Simulation summary

ScInCu2O4(11-20) in P-3m1, trigonal, thickness t = 8.1 Å
functional: SevenNet-l3i5 (machine-learned potential)
specific surface energy: 0.85 J/m^2

GeSiN2O in Cm, monoclinic, neutral vacant nitrogen site (next to 2 Ge and 1 Si), 30-atom host supercell, chemical potentials taken from the elemental phases
functional: LDA
remark: doubtful
defect formation energy: 4.20 eV